First-principles data

the reaction Mo((CH3)3CNH)((CH3)3CN)(NH3)* → Mo((CH3)3CN)2(NH3)* + H* on Mo/N-terminated β-Mo2N(001) / r2SCAN+rVV10//rev-vdW-DF2 (remark: the same calculation in rev-vdW-DF2 missed its lab check; the program warned about an electronic state; the barrier may be too low, as DFT didn't follow the whole path) / activation energy from the adsorbed reactant 1.00 eV